DFT results

[hybrid DFT (HSE06)] HfO2:(Sc,P) in the polar Pca2₁ phase, on 6.25% and 6.25% of cation sites respectively, 0 GPa, Hf28Sc2P2O64 quasirandom supercell, single configuration, single domain, 1-axis on the long axis, 3-axis on the polarization vector as defined from cubic fluorite (remark: not checked against measurements): elastic constant C44 = 76 GPa, elastic constant C55 = 26 GPa, elastic constant C66 = 83 GPa
[HSE06 on r²SCAN geometries] amorphous gallium zinc oxide with an atomic Ga:Zn ratio of 2:1, O atom (bonded to 2 Ga and 1 Zn; 3.98 Å from the defect) at an O vacancy (charge 0; the missing O was bonded to 2 Ga and 1 Zn; nearest metals Ga at 1.2 Å, Ga at 1.5 Å, Zn at 2.7 Å, Ga at 3.5 Å and Zn at 3.6 Å) (remark: such values missed their lab check; a learned potential made the glass; includes a lasting rearrangement of the glass): oxygen-17 quadrupolar coupling C_Q = 6.16 MHz